Bi2SeTe2 (space group R3m), sheet, 2 layers by DFT (LDA) (remark: doubtful) -> ionization energy 5.90 eV
D019 Ti3Sn (space group #194), (0001) surface plane, 4.7 Å thick layer by DFT-PBEsol -> density of states within about 0.2 eV of the Fermi level 1.959 states/eV per atom
InGaSe2 (space group #160) by PET-OMAD-S+D3(BJ) (machine-learned potential) -> volume 25.0 Å³/atom
NiAsP (space group #29), neutral Ni vacancy (VNi), supercell of 24 atoms by DFT-PBEsol -> mean outward shift of the defect site's first shell of neighbours -0.057 Å, largest shift of a host atom 0.153 Å